Calculated properties

Calculations on ordered Sc₀.₇₅Ga₀.₂₅N (R-3m, no. 166) with r2SCAN yield a second-order elastic constant C13 of 96.65 GPa, a second-order elastic constant C33 of 451.4 GPa, a second-order elastic constant C44 of 112.4 GPa, a Poisson's ratio from the Hill-averaged bulk and shear moduli of 0.252, an aggregate compressional wave velocity V_P of 8.857 km s⁻¹ and a transverse wave speed c_T in a polycrystalline solid of 5.103 km s⁻¹. Calculations on NiCoSi4 (R-3m) (at 16 GPa) with PBE yield a volume per atom of 12.1 A^3/atom. With PBE, we obtain for GaAlN2 (P3m1) a calculated smallest valence-to-conduction band gap at the same k-point of 2.791 eV. Calculations on Ir4ZrGa3 (Im-3m) with PBEsol yield a calculated bandgap of 0.00 eV.